| crystal | space group | case | method | ωp,intra [eV] |
|---|---|---|---|---|
| Pd2InTe | P-6m2 | wavelength: 633, thickness: 10 | PBEsol, from the optical spectrum | 4.72 |
| AcHg2 | #191 | - | r²SCAN, from the optical spectrum | 4.73 |
| Fe4Al3 | I4/mmm | - | r²SCAN, from the optical spectrum | 3.24 |
| TiTa2C3 | Immm | - | r²SCAN, from the optical spectrum | 6.77 |
| Sc3SbSe2 | P-3m1 | - | r²SCAN, from the optical spectrum | 4.00 |
| Zr5In4 | #193 | wavelength: 1550, thickness: 10 | PBEsol, from the optical spectrum | 2.72 |
| Ti3SnO | #63 | - | r²SCAN, from the optical spectrum | 3.25 |
| KPd2Pb2 | I4/mmm | - | r²SCAN, from the optical spectrum | 4.46 |
| Pd5Te6 | #12 | - | r²SCAN, from the optical spectrum | 4.55 |
| AlB2-type ThAl2 | - | - | r²SCAN, from the optical spectrum | 2.27 |
| Ti3NbIr2 | #99 | - | r²SCAN, from the optical spectrum | 3.31 |
| ThGeTe | #139 | - | r²SCAN+rVV10, from the optical spectrum | 3.37 |